Relaxed structures from a DFT study of these cases:
- an N vacancy with added F near the interface of HfO2 on GaN(0001)
- an N vacancy near the interface of HfO2 on GaN(0001)

They can include metastable forms and reference structures, such as a clean host or a free molecule. Learned potentials proposed many of the starting structures, and made any amorphous part.

A periodic cell (FGa75H4Hf36N74O73), relaxed in r2SCAN:
263
Lattice="11.4785 0 0 -0.4415 11.47 0 0.3635 -0.1144 23.3649" pbc="T T T"
N 6.718 0.415 0.077
N 8.947 2.597 0.071
N 5.779 3.361 0.072
N 2.565 3.969 0.105
N 10.982 4.723 0.139
N 4.899 6.368 0.104
N 1.838 7.021 0.125
N 10.252 7.87 0.09
N 0.996 10.249 0.105
N 0.568 1.582 0.168
N 7.002 8.63 0.196
N 4.168 9.341 0.207
N 8.014 5.627 0.255
N 9.328 10.923 0.317
N 3.67 0.972 0.359
Ga 4.372 4.556 0.704
Ga 0.559 8.425 0.689
Ga 8.817 9.075 0.708
Ga 8.482 0.842 0.776
Ga 10.732 2.906 0.801
Ga 7.545 3.779 0.772
Ga 1.264 5.259 0.787
Ga 9.838 6.104 0.812
Ga 5.844 10.075 0.829
Ga 2.8 10.59 0.751
Ga 5.392 1.616 0.87
Ga 2.244 2.193 0.883
Ga 6.636 6.853 0.927
Ga 3.559 7.597 0.87
Ga -0.34 11.382 0.978
N 8.47 0.757 2.746
N 7.574 3.807 2.748
N 4.445 4.56 2.703
N 0.514 8.387 2.699
N 8.883 9.133 2.711
N 2.729 10.666 2.745
N 5.377 1.533 2.804
N 2.266 2.247 2.822
N 10.678 2.993 2.777
N 1.358 5.311 2.755
N 9.776 6.093 2.766
N 6.673 6.849 2.832
N 3.582 7.614 2.806
N 5.833 9.973 2.785
N -0.376 11.411 2.875
Ga 6.715 0.269 3.423
Ga 3.606 0.973 3.408
Ga 8.903 2.529 3.404
Ga 5.796 3.327 3.392
Ga 2.699 4.047 3.386
Ga 11.08 4.791 3.393
Ga 8.022 5.579 3.42
Ga 4.897 6.317 3.398
Ga 1.799 7.098 3.383
Ga 10.219 7.887 3.362
Ga 7.133 8.66 3.398
Ga 4.062 9.423 3.375
Ga 0.983 10.139 3.407
Ga 9.31 10.906 3.407
Ga 0.504 1.741 3.463
N 2.707 4.049 5.347
N 4.928 6.33 5.343
N 10.203 7.873 5.333
N 4.054 9.423 5.332
N 6.705 0.24 5.367
N 3.595 0.984 5.366
N 0.499 1.752 5.409
N 8.898 2.52 5.371
N 5.798 3.303 5.351
N 11.083 4.803 5.359
N 8.015 5.58 5.374
N 1.818 7.106 5.365
N 7.132 8.642 5.359
N 0.954 10.161 5.361
N 9.33 10.917 5.366
Ga 3.63 7.636 5.912
Ga 8.467 0.731 6.013
Ga 5.368 1.505 5.974
Ga 2.274 2.267 6.002
Ga 10.656 3.03 6.036
Ga 7.569 3.793 5.996
Ga 4.466 4.563 5.993
Ga 1.368 5.297 5.965
Ga 9.78 6.093 6.007
Ga 6.686 6.861 5.995
Ga 0.469 8.395 5.963
Ga 8.891 9.142 6.021
Ga 5.816 9.922 5.988
Ga 2.716 10.668 6
Ga 11.098 11.426 6.01
N 5.37 1.488 7.916
N 4.458 4.571 7.943
N 1.365 5.322 7.949
N 3.644 7.642 7.862
N 0.464 8.376 7.93
N 5.812 9.915 7.938
N 8.472 0.712 7.966
N 2.272 2.286 7.954
N 10.669 3.034 8.006
N 7.566 3.784 7.951
N 9.774 6.085 7.971
N 6.681 6.867 7.959
N 8.901 9.141 7.981
N 2.698 10.661 7.955
N 11.106 11.425 7.97
Ga 1.856 7.131 8.235
Ga 3.6 0.995 8.549
Ga 5.778 3.273 8.546
Ga 6.692 0.22 8.583
Ga 0.526 1.73 8.611
Ga 8.886 2.495 8.585
Ga 2.699 4.071 8.618
Ga 7.998 5.579 8.579
Ga 4.911 6.348 8.574
Ga 7.128 8.658 8.625
Ga 4.055 9.417 8.575
Ga 0.931 10.136 8.62
Ga 11.085 4.832 8.665
Ga 10.194 7.856 8.658
Ga 9.355 10.915 8.652
F 2.189 7.432 10.116
N 6.695 0.224 10.527
N 3.598 1.003 10.47
N 5.748 3.266 10.473
N 7.949 5.56 10.525
N 4.886 6.349 10.548
N 4.064 9.461 10.537
N 0.549 1.711 10.58
N 8.864 2.463 10.552
N 2.658 4.14 10.566
N 10.146 7.83 10.615
N 7.107 8.679 10.579
N 0.912 10.045 10.566
N 9.372 10.915 10.618
N 11.038 4.798 10.651
Ga 7.506 3.758 11.042
Ga 2.334 2.298 11.137
Ga 10.652 2.977 11.076
Ga 6.688 6.887 11.135
Ga 2.669 10.695 11.1
Ga 8.439 0.663 11.177
Ga 5.361 1.49 11.158
Ga 4.46 4.542 11.188
Ga 3.784 7.731 11.237
Ga 9.667 6.062 11.316
Ga 0.396 8.271 11.334
Ga 8.865 9.145 11.349
Ga 5.797 9.978 11.273
Ga 11.146 11.383 11.296
Ga 1.311 5.398 11.411
O 10.608 2.8 12.94
O 7.52 3.657 12.902
H 8.842 9.219 12.9
O 2.516 10.956 12.889
O 5.363 1.28 12.958
O 2.511 2.268 13.016
O 4.864 4.278 12.997
O 6.391 6.926 12.966
O 3.387 7.858 13.042
O 8.31 0.616 13.102
O 2.2 5.117 13.129
O 9.158 6.189 13.09
O 0.545 8.678 13.145
O 5.643 9.939 13.127
O 0.33 0.081 13.161
Hf 8.824 2.475 13.91
Hf 1.542 6.991 13.851
Hf 0.729 1.939 13.995
Hf 3.907 0.817 14.145
Hf 6.551 5.138 14.071
Hf 5.152 8.077 14.212
Hf 1.232 10.185 14.401
Hf 3.523 4.409 14.517
Hf 6.898 11.101 14.645
O 11.445 5.941 14.659
O 4.781 6.115 14.664
O 8.859 4.133 15.048
Hf 9.451 6.199 15.027
O 6.831 9.012 14.973
O 1.867 0.798 15.192
O 3.105 10.459 15.195
O 1.53 3.379 15.253
O 10.445 1.883 15.39
O 5.583 0.398 15.534
O 7.751 1.715 15.524
O 4.008 2.489 15.494
O 2.434 5.954 15.471
O 1.469 8.26 15.503
O 7.453 6.36 15.6
O 5.96 4.12 15.718
O 11.316 10.161 15.842
O 8.556 10.73 15.871
O 4.308 8.419 16.139
O 9.698 7.942 16.235
Hf 0.718 4.939 16.323
Hf 10.708 0.197 16.682
Hf 5.981 2.236 16.678
Hf 7.836 8.839 16.662
O 9.986 5.241 16.831
Hf 9.346 3.15 16.905
Hf 4.223 10.442 16.869
Hf 2.506 2.208 17.045
Hf 2.97 7.196 17.005
O 6.267 10.182 17.129
Hf -0.01 8.595 17.207
O 4.639 5.873 17.304
O 2.448 4.336 17.357
Hf 6.66 5.489 17.411
O 0.687 6.577 17.537
O 0.826 1.21 17.57
O 7.497 3.478 17.55
O 11.389 3.627 17.634
O 3.53 0.513 17.73
O 6.881 7.522 17.923
O 2.016 8.918 17.899
O 9.782 1.455 18.047
O 4.429 2.841 18.114
O 10.631 10.224 18.214
O 6.082 0.901 18.315
O 8.209 9.577 18.67
Hf 3.822 4.754 18.796
Hf 10.413 5.626 18.842
O 8.431 5.815 18.78
O 4.44 9.818 18.842
O 3.067 6.742 19.072
O 10.41 7.666 19.121
Hf 11.513 2.274 19.201
O 5.866 4.877 19.248
Hf 6.388 10.573 19.163
O 2.126 2.72 19.329
Hf 4.314 1.172 19.62
O 10.046 3.731 19.632
Hf 7.94 7.593 19.708
Hf 2.859 8.951 19.727
Hf 9.645 10.494 19.962
O 11.393 0.584 20.336
O 8.353 0.186 20.425
O 6.453 8.931 20.441
O 2.358 10.743 20.365
O 5.708 0.074 20.732
O 5.547 2.523 20.683
O 1.353 5.133 20.703
O 1.348 7.911 20.844
O 3.896 4.714 20.955
O 9.04 8.761 21.015
O 10.057 5.912 21.059
O 4.003 7.93 21.129
Hf 6.146 4.428 21.155
O 6.909 6.467 21.17
O 11.174 9.875 21.241
O 2.955 1.505 21.342
O 11.661 2.878 21.289
O 7.923 3.432 21.267
Hf 10.84 7.843 21.295
Hf 2.129 3.357 21.423
Hf 2.629 6.449 21.404
Hf 7.084 1.352 21.496
Hf 1.441 -0.041 21.62
Hf 9.972 3.941 21.662
Hf 5.791 8.025 22.047
H 8.268 5.753 22.629
H 3.989 0.967 22.705
H 9.796 10.814 22.671

A periodic cell (FGa75H4Hf36N74O73, charge +1, net moment 1 μB), relaxed in r2SCAN:
263
Lattice="11.4785 0 0 -0.4415 11.47 0 0.3635 -0.1144 23.3649" pbc="T T T"
N 8.911 2.596 0.022
N 5.782 3.393 0.047
N 6.72 0.423 0.075
N 0.563 1.601 0.126
N 2.559 3.996 0.114
N 10.946 4.737 0.12
N 4.887 6.391 0.104
N 10.259 7.88 0.081
N 0.988 10.266 0.113
N 8.004 5.648 0.25
N 1.845 7.05 0.17
N 7.007 8.642 0.203
N 4.166 9.351 0.207
N 3.651 0.992 0.307
N 9.326 10.933 0.308
Ga 4.369 4.576 0.706
Ga 0.555 8.444 0.707
Ga 8.823 9.083 0.706
Ga 2.792 10.603 0.741
Ga 8.479 0.847 0.781
Ga 5.384 1.634 0.836
Ga 10.695 2.915 0.753
Ga 7.55 3.795 0.759
Ga 1.241 5.279 0.787
Ga 9.823 6.122 0.814
Ga 5.844 10.088 0.837
Ga 2.232 2.214 0.867
Ga 6.633 6.864 0.936
Ga 3.561 7.616 0.904
Ga -0.346 11.399 0.965
N 8.46 0.755 2.745
N 10.662 2.99 2.745
N 7.566 3.808 2.736
N 4.438 4.564 2.702
N 0.505 8.388 2.711
N 8.877 9.131 2.711
N 2.724 10.665 2.737
N 5.365 1.534 2.774
N 2.256 2.243 2.803
N 1.342 5.31 2.755
N 9.764 6.098 2.768
N 6.66 6.849 2.838
N 3.574 7.613 2.829
N 5.823 9.969 2.789
N -0.385 11.414 2.863
Ga 6.7 0.27 3.415
Ga 3.6 0.971 3.393
Ga 0.489 1.744 3.442
Ga 8.892 2.528 3.394
Ga 5.788 3.322 3.379
Ga 2.689 4.043 3.374
Ga 11.063 4.785 3.382
Ga 8.009 5.577 3.421
Ga 4.888 6.317 3.414
Ga 1.786 7.095 3.392
Ga 10.212 7.889 3.371
Ga 7.127 8.658 3.404
Ga 4.052 9.42 3.388
Ga 0.974 10.141 3.405
Ga 9.302 10.904 3.401
N 5.789 3.287 5.34
N 2.7 4.026 5.337
N 10.197 7.866 5.345
N 4.039 9.394 5.345
N 6.688 0.224 5.362
N 3.591 0.963 5.351
N 0.483 1.739 5.39
N 8.881 2.507 5.362
N 11.066 4.789 5.351
N 7.999 5.569 5.376
N 4.911 6.319 5.358
N 1.803 7.085 5.377
N 7.12 8.626 5.366
N 0.94 10.143 5.365
N 9.314 10.904 5.359
Ga 3.605 7.61 5.944
Ga 8.451 0.715 6.001
Ga 5.358 1.492 5.97
Ga 2.263 2.237 5.976
Ga 10.639 3.014 6.017
Ga 7.554 3.781 5.993
Ga 4.459 4.544 5.984
Ga 1.358 5.269 5.952
Ga 9.765 6.085 5.997
Ga 6.669 6.846 6.007
Ga 0.466 8.375 5.984
Ga 8.878 9.131 6.023
Ga 5.799 9.905 5.99
Ga 2.707 10.648 5.99
Ga 11.08 11.414 5.995
N 5.363 1.467 7.918
N 2.263 2.219 7.929
N 4.455 4.538 7.933
N 1.361 5.254 7.938
N 3.605 7.591 7.914
N 5.785 9.882 7.943
N 2.691 10.62 7.943
N 8.453 0.688 7.957
N 10.645 3.01 7.994
N 7.551 3.767 7.954
N 9.761 6.079 7.965
N 6.655 6.839 7.976
N 0.467 8.345 7.976
N 8.883 9.123 7.988
N 11.081 11.405 7.955
Ga 1.827 7.062 8.29
Ga 3.602 0.939 8.534
Ga 6.679 0.185 8.575
Ga 0.506 1.709 8.584
Ga 8.862 2.469 8.571
Ga 5.766 3.252 8.558
Ga 2.718 3.986 8.57
Ga 11.063 4.811 8.607
Ga 7.99 5.562 8.578
Ga 4.89 6.301 8.613
Ga 7.108 8.633 8.627
Ga 4.031 9.369 8.585
Ga 0.922 10.139 8.601
Ga 10.175 7.846 8.671
Ga 9.334 10.899 8.651
F 2.144 6.763 10.23
N 6.687 0.165 10.522
N 3.633 0.898 10.459
N 8.848 2.448 10.543
N 5.744 3.241 10.494
N 2.741 3.923 10.52
N 7.974 5.547 10.528
N 4.005 9.344 10.544
N 0.893 10.15 10.544
N 0.519 1.727 10.558
N 11.056 4.833 10.62
N 4.875 6.274 10.595
N 10.12 7.853 10.635
N 7.078 8.646 10.579
N 9.347 10.909 10.625
Ga 7.501 3.75 11.032
Ga 5.379 1.45 11.125
Ga 2.345 2.132 11.116
Ga 10.619 2.986 11.05
Ga 6.676 6.85 11.127
Ga 2.678 10.626 11.131
Ga 8.412 0.645 11.197
Ga 1.377 5.057 11.184
Ga 11.543 -0.039 11.291
Ga 4.456 4.474 11.296
Ga 9.665 6.093 11.344
Ga 3.725 7.621 11.299
Ga 0.353 8.455 11.305
Ga 5.758 9.919 11.278
Ga 8.816 9.145 11.363
O 2.064 5.545 12.74
O 5.449 1.285 12.937
O 10.557 2.85 12.915
O 7.477 3.662 12.885
H 8.801 9.229 12.911
O 2.592 10.837 12.943
O 2.494 2.009 12.987
O 6.432 6.883 12.963
O 0.356 0.125 13.147
O 8.318 0.621 13.129
O 4.743 4.28 13.137
O 9.174 6.175 13.131
O 3.427 7.905 13.104
O 5.657 9.919 13.131
O 0.481 8.731 13.17
Hf 8.785 2.48 13.913
Hf 1.535 7.101 13.86
Hf 0.678 2.051 13.976
Hf 3.971 0.844 14.056
Hf 6.618 5.153 14.091
Hf 5.216 8.111 14.214
Hf 1.147 10.261 14.402
O 11.466 5.998 14.668
Hf 6.985 11.098 14.739
O 1.625 3.639 14.799
O 4.92 6.19 14.754
Hf 3.762 4.46 14.938
O 8.729 4.164 15.044
O 6.905 9.001 14.997
Hf 9.489 6.133 15.066
O 10.35 1.948 15.333
O 2.49 6.057 15.395
O 2.876 10.765 15.37
O 5.607 0.379 15.52
O 1.336 0.932 15.5
O 1.488 8.348 15.542
O 7.743 1.74 15.578
O 3.912 2.343 15.562
O 7.48 6.311 15.65
O 5.775 4.087 15.713
O 11.191 10.074 15.78
O 8.619 10.755 15.917
O 4.254 8.538 16.069
Hf 0.813 4.867 16.224
O 9.707 7.825 16.349
Hf 11.018 0.305 16.662
Hf 5.959 2.205 16.74
Hf 7.915 8.896 16.698
O 10.171 5.018 16.82
Hf 9.31 3.076 16.9
Hf 4.216 10.481 16.868
O 2.687 4.271 17.03
Hf 2.95 7.263 17.002
O 6.294 10.219 17.115
Hf 2.449 2.141 17.156
Hf 0.018 8.609 17.203
O 0.314 3.213 17.261
O 4.604 5.926 17.289
Hf 6.625 5.572 17.433
O 7.457 3.523 17.516
O 0.732 6.519 17.47
O 3.572 0.515 17.845
O 6.835 7.587 17.947
O 2.023 8.939 17.938
O 1.009 0.942 17.99
O 9.88 1.466 18.018
O 4.407 2.801 18.193
O 10.651 10.245 18.167
O 6.156 0.924 18.345
Hf 10.409 5.798 18.746
O 8.452 5.932 18.658
O 8.235 9.577 18.693
Hf 3.779 4.733 18.786
O 4.473 9.862 18.844
O 3.005 6.698 19.058
O 10.617 7.772 19.111
Hf 11.56 2.312 19.193
O 5.812 4.893 19.248
Hf 6.436 10.58 19.156
O 2.044 3.187 19.294
O 10.182 3.861 19.401
Hf 4.395 1.1 19.694
Hf 7.902 7.631 19.756
Hf 2.891 8.982 19.755
Hf 9.71 10.521 19.925
O 8.409 0.21 20.402
O 11.378 0.645 20.398
O 6.482 8.967 20.482
O 2.488 10.759 20.489
O 5.606 2.506 20.72
O 5.8 0.061 20.771
O 9.991 5.993 20.944
O 1.432 7.998 20.913
O 3.85 4.729 20.95
O 1.241 5.284 20.999
O 9.099 8.768 20.981
O 4.065 7.937 21.073
O 2.88 1.609 21.166
O 11.614 2.933 21.241
O 7.98 3.506 21.189
Hf 6.146 4.421 21.156
O 6.897 6.472 21.167
O 11.225 9.899 21.204
Hf 10.91 7.866 21.288
Hf 2.09 3.463 21.442
Hf 7.177 1.364 21.507
Hf 2.673 6.497 21.478
Hf 1.452 -0.007 21.62
Hf 9.996 4.041 21.563
Hf 5.791 8.046 22.079
H 8.251 5.774 22.625
H 3.997 0.977 22.655
H 9.779 10.835 22.66

A periodic cell (FGa75H4Hf36N74O73, charge +2), relaxed in r2SCAN:
263
Lattice="11.4785 0 0 -0.4415 11.47 0 0.3635 -0.1144 23.3649" pbc="T T T"
N 8.905 2.61 0.024
N 5.768 3.426 0.046
N 6.716 0.436 0.073
N 0.566 1.629 0.118
N 2.55 4.02 0.12
N 10.938 4.745 0.114
N 4.862 6.418 0.127
N 10.258 7.884 0.073
N 0.982 10.278 0.114
N 1.836 7.059 0.207
N 7.006 8.653 0.206
N 4.155 9.364 0.202
N 3.643 1.013 0.308
N 7.993 5.66 0.256
N 9.321 10.948 0.296
Ga 4.359 4.598 0.723
Ga 0.541 8.458 0.719
Ga 8.825 9.093 0.697
Ga 2.787 10.623 0.745
Ga 8.474 0.861 0.787
Ga 5.379 1.657 0.826
Ga 10.687 2.931 0.762
Ga 7.539 3.809 0.764
Ga 1.221 5.285 0.809
Ga 9.812 6.128 0.813
Ga 5.836 10.103 0.84
Ga 2.226 2.233 0.881
Ga 3.55 7.642 0.936
Ga 6.627 6.874 0.951
Ga -0.353 11.426 0.953
N 8.441 0.771 2.747
N 7.546 3.822 2.741
N 4.416 4.583 2.717
N 0.484 8.407 2.72
N 8.857 9.148 2.705
N 2.71 10.685 2.738
N 5.349 1.552 2.769
N 2.24 2.265 2.815
N 10.642 3.01 2.754
N 1.32 5.325 2.773
N 9.744 6.108 2.77
N 6.639 6.865 2.85
N 5.802 9.985 2.79
N 3.553 7.633 2.852
N 11.074 11.437 2.853
Ga 6.679 0.286 3.417
Ga 3.585 0.991 3.397
Ga 0.469 1.763 3.445
Ga 8.871 2.543 3.399
Ga 5.768 3.338 3.385
Ga 2.667 4.064 3.393
Ga 11.043 4.802 3.398
Ga 7.989 5.59 3.426
Ga 4.867 6.334 3.43
Ga 1.762 7.112 3.404
Ga 10.185 7.903 3.365
Ga 7.108 8.677 3.407
Ga 4.033 9.441 3.4
Ga 0.955 10.167 3.399
Ga 9.284 10.92 3.395
N 5.76 3.304 5.346
N 10.155 7.881 5.337
N 6.658 0.238 5.365
N 3.565 0.984 5.358
N 0.456 1.763 5.394
N 8.852 2.523 5.369
N 2.666 4.052 5.362
N 11.042 4.81 5.375
N 7.966 5.584 5.385
N 4.878 6.336 5.375
N 1.767 7.106 5.394
N 7.086 8.643 5.373
N 4.01 9.409 5.354
N 0.914 10.174 5.357
N 9.285 10.921 5.355
Ga 8.42 0.729 6.002
Ga 5.334 1.51 5.977
Ga 2.235 2.255 5.982
Ga 10.607 3.03 6.022
Ga 7.522 3.794 6
Ga 4.432 4.559 5.996
Ga 1.33 5.298 5.981
Ga 9.73 6.103 5.995
Ga 6.636 6.862 6.016
Ga 3.571 7.629 5.957
Ga 0.419 8.409 5.956
Ga 8.844 9.15 6.019
Ga 5.765 9.921 6
Ga 2.682 10.665 5.991
Ga 11.047 11.438 5.985
N 11.477 -0.031 7.947
N 5.337 1.484 7.927
N 2.23 2.24 7.94
N 4.419 4.548 7.948
N 3.55 7.602 7.934
N 0.391 8.401 7.927
N 2.667 10.631 7.946
N 8.415 0.697 7.96
N 10.606 3.029 8.004
N 7.513 3.778 7.963
N 1.327 5.3 8.015
N 9.714 6.092 7.97
N 6.606 6.851 7.991
N 8.838 9.14 7.99
N 5.736 9.892 7.956
Ga 1.754 7.14 8.282
Ga 3.576 0.952 8.527
Ga 6.643 0.192 8.585
Ga 0.47 1.732 8.583
Ga 8.82 2.476 8.575
Ga 5.731 3.267 8.577
Ga 2.692 4 8.584
Ga 11.007 4.825 8.61
Ga 7.942 5.571 8.582
Ga 4.833 6.313 8.624
Ga 10.13 7.86 8.643
Ga 7.065 8.65 8.624
Ga 3.991 9.367 8.625
Ga 0.884 10.181 8.56
Ga 9.297 10.915 8.65
F 1.664 7.483 10.229
N 3.616 0.899 10.449
N 6.65 0.155 10.533
N 8.801 2.439 10.548
N 5.703 3.256 10.52
N 7.919 5.553 10.536
N 0.872 10.222 10.509
N 0.487 1.749 10.559
N 2.713 3.915 10.56
N 10.982 4.829 10.65
N 4.782 6.274 10.603
N 10.119 7.826 10.637
N 7.051 8.655 10.574
N 3.961 9.292 10.595
N 9.32 10.908 10.631
Ga 5.355 1.454 11.126
Ga 2.322 2.107 11.122
Ga 10.563 2.968 11.062
Ga 7.465 3.745 11.052
Ga 1.302 4.992 11.117
Ga 6.598 6.864 11.09
Ga 2.675 10.63 11.121
Ga 8.371 0.634 11.219
Ga 0.245 8.605 11.208
Ga 11.508 -0.001 11.292
Ga 5.714 9.908 11.303
Ga 4.432 4.482 11.364
Ga 9.587 6.086 11.377
Ga 3.601 7.548 11.402
Ga 8.774 9.144 11.359
O 2.11 6.162 12.177
O 5.444 1.328 12.936
O 10.541 2.809 12.918
O 7.475 3.645 12.909
O 6.444 6.917 12.924
H 8.845 9.178 12.908
O 2.634 10.842 12.933
O 2.496 1.966 12.976
O 0.654 8.642 12.996
O 0.375 0.074 13.143
O 8.325 0.606 13.152
O 4.673 4.383 13.213
O 9.073 6.11 13.173
O 3.503 7.965 13.216
O 5.713 9.948 13.161
Hf 8.787 2.461 13.942
Hf 1.624 7.075 13.906
Hf 0.69 2.033 13.974
Hf 3.993 0.863 14.067
Hf 6.778 5.24 14.072
Hf 5.275 8.13 14.228
Hf 1.214 10.219 14.35
O 1.577 3.697 14.646
O 0.056 5.974 14.57
O 5.134 6.225 14.841
Hf 7.039 11.061 14.784
O 6.993 8.976 14.984
O 8.798 4.151 15.068
Hf 9.577 6.117 15.098
Hf 3.996 4.493 15.169
O 10.374 1.9 15.332
O 2.598 6.017 15.35
O 2.902 10.753 15.361
O 5.647 0.357 15.53
O 1.403 0.963 15.507
O 1.535 8.36 15.48
O 7.799 1.703 15.627
O 3.994 2.346 15.59
O 5.986 4.059 15.71
O 7.61 6.343 15.7
O 11.274 10.07 15.756
O 8.682 10.698 15.953
O 4.295 8.507 16.092
Hf 0.868 4.796 16.179
O 9.793 7.809 16.352
Hf 11.027 0.265 16.643
Hf 7.938 8.792 16.707
Hf 6.035 2.155 16.764
O 10.257 5.02 16.806
Hf 9.383 3.056 16.932
Hf 4.249 10.44 16.861
O 2.672 4.169 16.997
Hf 2.983 7.218 17
O 6.337 10.175 17.093
Hf 2.481 2.048 17.162
O 0.317 3.163 17.229
O 4.576 5.696 17.163
Hf 0.086 8.601 17.196
Hf 6.664 5.494 17.424
O 0.846 6.508 17.362
O 7.532 3.494 17.579
O 3.607 0.461 17.858
O 2.085 8.916 17.913
O 1.032 0.894 18
O 9.912 1.42 18.024
O 6.787 7.521 17.957
O 4.441 2.757 18.203
O 10.673 10.204 18.152
O 6.202 0.882 18.353
O 8.515 5.954 18.626
Hf 10.462 5.782 18.738
O 8.255 9.495 18.684
Hf 3.764 4.65 18.801
O 4.512 9.832 18.842
O 3.101 6.666 18.99
O 10.823 7.727 19.099
Hf 6.472 10.532 19.145
Hf 11.579 2.271 19.188
O 5.814 4.893 19.235
O 2.054 3.185 19.291
O 10.194 3.828 19.344
Hf 4.42 1.038 19.712
Hf 2.931 8.93 19.749
Hf 7.856 7.575 19.778
Hf 9.741 10.465 19.909
O 8.44 0.148 20.393
O 11.391 0.61 20.406
O 6.496 8.944 20.503
O 2.528 10.715 20.489
O 5.624 2.455 20.723
O 5.833 0.01 20.77
O 10.032 5.952 20.917
O 1.509 7.955 20.938
O 9.148 8.68 20.921
O 3.886 4.678 20.96
O 1.309 5.276 20.997
O 2.883 1.584 21.141
O 4.103 7.874 21.05
O 11.607 2.931 21.219
O 7.987 3.467 21.169
Hf 6.141 4.375 21.153
O 6.888 6.432 21.198
O 11.26 9.85 21.18
Hf 10.97 7.817 21.273
Hf 7.207 1.317 21.489
Hf 2.084 3.436 21.464
Hf 1.477 -0.05 21.607
Hf 9.985 4.012 21.552
Hf 2.732 6.465 21.563
Hf 5.789 8.044 22.112
H 8.23 5.78 22.631
H 9.763 10.871 22.648
H 3.98 1.002 22.657
